First-principles data

NHN* → N2* + H* on Ru(0001) / r2SCAN+rVV10//rev-vdW-DF2 (remark: not checked against measurements) / surface reaction energy ΔE, each adsorbate in its own cell -0.80 eV
SiBr(a) → Br(a) + Si(a) dissociation step on the Mo(110) facet / r2SCAN+rVV10//rev-vdW-DF2 (remark: not checked against measurements) / surface reaction energy ΔE, each adsorbate in its own cell -1.09 eV